First-principles data

1. SnF4 adsorbed on the bare (111) facet of Cu, adsorbed without dissociation, 1.14/nm²: vdW-DF2 (remark: the same calculation in r2SCAN+rVV10 missed its lab check; partly dissociated, with a bond stretched by over 18%) adsorption energy (negative if bound) -2.70 eV
2. NF3 adsorbed on the fluorinated α-Al2O3(0001) surface with a bridging F density of 15.3 nm⁻², adsorbed without dissociation, 0.73/nm²: r²SCAN+rVV10 (remark: not checked against measurements) adsorption energy (negative if bound) -0.19 eV
3. SiMe3(OEt) adsorbed on amorphous SiO2 with 4.1 F per nm², adsorbed without dissociation, 0.69/nm²: RPBE-D3//r²SCAN+rVV10 (remark: not checked against measurements; one small patch, and a learned potential made the glass; the surface is metastable, as it has a lower form) adsorption energy (negative if bound) -0.57 eV
4. adsorbed Si2H6 on a bare monoclinic HfO2 (-111) surface, adsorbed without dissociation, 0.76/nm²: r²SCAN+rVV10 (remark: not checked against measurements; at best metastable, as a reacted form is lower in r2SCAN+rVV10) adsorption energy (negative if bound) -1.13 eV
5. SiH2I2/Si(111):CH3, with each top-layer Si bonded to a single CH3, adsorbed without dissociation, 0.87/nm²: r²SCAN+rVV10 (remark: not checked against measurements) adsorption energy (negative if bound) -0.35 eV
6. N2 adsorbed on NH-precovered Ir(111) with 3.9 NH per nm², in-plane cell area 1.03 nm²: rev-vdW-DF2 (remark: this method missed its lab check on clean surfaces; the layer rearranges into a lower form than its reference; the search may have missed a lower arrangement of the layer) adsorption energy (negative if bound) -0.58 eV, change in adsorption energy from the clean surface (positive if weaker) 0.04 eV
7. TaCl5 adsorbed on β-Si3N4(0001) with 6.0 NH2 and 6.0 NH per nm², coverage 0.67 per nm², intact: r²SCAN+rVV10 (remark: not checked against measurements; a bond of the surface opens) adsorption energy (negative if bound) -1.68 eV
8. CH2CNH_ads on rhodium (111): RPBE//rev-vdW-DF2 (remark: the same calculation in rev-vdW-DF2 missed its lab check) adsorption energy (negative if bound) -1.25 eV, formation energy (against CH4(g), NH3(g) and H2(g)) 3.18 eV
9. W(CO)6/H(1 ML, fcc)/Ru(0001), adsorbed without dissociation, 0.99/nm²: vdW-DF2 (remark: not checked against measurements) adsorption energy (negative if bound) -0.39 eV
10. WF6 adsorbed on fluorinated monoclinic ZrO2(-111), with 18.0 F per nm², coverage 0.75 per nm², intact: HSE06-D3//r²SCAN+rVV10 (remark: not checked against measurements; the surface is metastable, as it has a lower form) adsorption energy (negative if bound) -0.53 eV
11. Hf(MeCp)2Me(OMe) adsorbed on bare β-Mo2N(001), adsorbed without dissociation, 0.69/nm²: r²SCAN+rVV10 (remark: this method missed its lab check; partly dissociated, with a bond stretched by over 18%; the surface is metastable, as it has a lower form; at best metastable, as a reacted form is lower in r2SCAN+rVV10) adsorption energy (negative if bound) -2.57 eV
12. C2H6 on clean Ge(100)-p(2×2) with buckled dimers, adsorbed without dissociation, 0.78/nm²: r²SCAN+rVV10 (remark: this method missed its lab check) adsorption energy (negative if bound) -0.28 eV